DFT results

DFT (r2SCAN) gives Sn substituting for Ga (site 1 of 4) in Ga4PSb3 [R3m] (1 in 16) a substitution energy of 1.2 eV.

HSEsol predicts that a neutral V_C center (site 1 of 3) in WNb₅C₃N₃ [P3m1] (48-atom supercell) has a density of states within about 0.4 eV of the Fermi level of 0.271 states/eV per atom.

hybrid DFT (HSE06) gives a (112̄0) slab of potassium lithium rhodium fluoride KLiRhF₆ [P312] (7.8 Å slab) a calculated band gap of 0.8 eV.

DFT (r2SCAN) predicts that Ta₃Mo intermetallic [C2/m] has a density of states within about 0.2 eV of the Fermi level of 0.953 states/eV per atom.

optB88-vdW predicts that a neutral V_In center in strontium calcium indium germanide SrCa₂In₂Ge [Cmcm] (36-atom supercell) has a density of states within about 0.4 eV of the Fermi level of 0.548 states/eV per atom.

HSEsol predicts that a (1 0 0) slab of silver copper indium sulfide Ag₂CuInS₄ [I4̄] (8.4 Å slab) has a work function of 5.7 eV.

DFT (r2SCAN) gives a (1 0 1) slab of CaCu₄Zn₄ intermetallic [I4/m] (7.6 Å slab) a work function of 4.0 eV.

WC gives a (112̄0) slab of potassium scandium selenide KScSe₂ [P3̄m1] (13.7 Å slab) an ionization energy of 4.4 eV.

PET-OMAD-S (machine-learned potential) gives CdAl4SbAsP2Se [Pm] a shear modulus (Hill average) of 30.89 GPa, a Young's modulus (Hill average) of 79.98 GPa, a highest zone-centre vibration of the computed cell of 421.2 cm⁻¹, an energy of mixing from CdAl4SbAs3Se and CdAl4SbP3Se in the Pm structure of -0.402 meV/atom, a Poisson's ratio (Hill average) of 0.295 and a longitudinal speed of sound in a polycrystal of 5.218 km/s.

BLYP gives AgCu7 [Cmmm] a density of states within about 0.4 eV of the Fermi level of 0.276 states/eV per atom.

DFT (PBEsol) predicts that the titanium aluminum antimonide Ti₅AlSb₂ [I4/mcm] has a density of states within about 0.4 eV of the Fermi level of 0.942 states/eV per atom, a shear modulus (Hill average) of 69.14 GPa, a Young's modulus (Hill average) of 175.6 GPa, an elastic constant C11 of 245.9 GPa, an elastic constant C12 of 95.77 GPa and an elastic constant C13 of 62.03 GPa.

mBEEF gives a sheet of SnWMoS6 [Cm] (1 layer) an ionization energy of 6.2 eV.